Simulation summary

Formula & Case & Method & Remark & Eigenstrain along the c axis [%] & Stress-free strain perpendicular to c [%] & Linear lattice strain per unit dopant concentration [Å3] & Calculated strain-induced band-gap shift (dopant lattice strain only) [eV] \\
\hline
Te-doped 4H-SiC (P6₃mc, 0.781% of C sites substituted, 3.8×10²⁰ cm⁻³) & periodic array of neutral dopants, site beside 4 Si (hexagonal), at the undoped r2SCAN lattice, site symmetry m & r2SCAN & not checked against measurements; another form is close in energy, and other methods may prefer it & 0.276 & 0.274 & 7.26 & 0.000 \\